Computed values

compound & symmetry & system & functional & remark & result & lab value \\
\hline
tetragonal PbHfBa2O6 & No. 123 & uniaxial strain ∥ [001]: -1.2% & r2SCAN & - & a-axis length 4.243 angstrom; lattice parameter c 8.343 angstrom; density 8.360 g/cm3; ⟨dNN⟩ 2.265 angstrom; smallest first-neighbour distance of oxygen 2.037 angstrom; maximum first-shell bond length around oxygen 2.135 angstrom & - \\
cubic AlMn & No. 221 & [110], [001] shear strain component = +4.5% & PBE & - & N(E) within ~0.2 eV of EF 0.959 states/eV per atom; average Fermi velocity 2.698 10⁵ m/s; spin polarization P close to the Fermi level -82.31 %; largest local spin magnetic moment μ_spin 1.844 Bohr magnetons; E_strain 7.176 meV atom⁻¹; shear stress 4.142 GPa & unstrained AlMn (τ, P4/mmm): ordered moment 1.94 μB (for Mn) \\
monoclinic Ni3IrGe2Si2 & No. 6 & at a pressure of 3 GPa & PET-OMAD-S (machine-learned potential) & - & average volume per atom 13 Å³/atom & - \\
tetragonal ScLuO2Br2 & No. 99 & under biaxial strain of -2.4% in the (001) plane & PBE+D3(BJ) & - & εzz (z normal to the (001) plane) 2.059 % & - \\
gamma-CuI & No. 216 & under biaxial strain of +2% in the (111) plane, other dimensions fixed & PBE & - & harmonic mean of the directional hole effective masses 0.447 m0; E_strain 5.946 meV atom⁻¹; mean in-plane normal stress in the tension-positive convention 1.635 GPa & unstrained CuI (F-43m): hole mass 1.4 m_e (from emission band temperature shift, exciton-electron collision emission) \\
In2AlN2As & P3m1 & - & PBE+D4 & - & calculated band gap 0.0 eV & - \\
V2LiO4 spinel & - & - & PBEsol & - & N(E) within ~0.4 eV of EF 0.650 states/eV per atom; spin polarization P close to the Fermi level 63.19 % & - \\
hexagonal ScTe & No. 194 & uniaxial strain ∥ [0001]: +2% & AM05 & doubtful: the average over energy may be far from the value at the Fermi level itself, and can even change the other way & N(E) within ~0.2 eV of EF 0.588 states/eV per atom & - \\
orthorhombic NiO2 & No. 63 & - & PBE+D3(BJ) & - & average volume per atom 9 Å³/atom & - \\
NiCuIn2 & C2/m & - & LDA & doubtful: it includes the strain energy of another functional's geometry & formation energy from the elements -0.2 eV/atom & - \\
rhombohedral ZrMgSb2 & No. 166 & - & PBEsol & - & density 6.003 g/cm3; ⟨dNN⟩ 2.915 angstrom; a-axis length 4.030 angstrom; lattice parameter c 21.18 angstrom; ⟨d⟩ from the Sb site to its 6 NNs 2.921 angstrom & - \\
tetragonal Zn2CdO3 & No. 119 & under biaxial strain of +1.5% in the (001) plane & PBE & - & calculated band gap 0.2 eV & - \\
InAlSb2 & P-4m2 & - & BLYP & - & structural energy difference relative to the P3m1 form -9.18 meV atom⁻¹ & - \\
orthorhombic HfSn3O8 & No. 65 & - & r2SCAN & - & average volume per atom 12 Å³/atom & - \\
monoclinic InSe & C2/m & at 1.5 GPa & r2SCAN+rVV10 & - & average volume per atom 25 Å³/atom & - \\
BiPd & Cmc21 & +1% uniaxial strain along [100] & PBE & - & N(E) within ~0.4 eV of EF 0.471 states/eV per atom; E_strain 0.313 meV atom⁻¹; uniaxial stress (tension positive) 0.421 GPa & - \\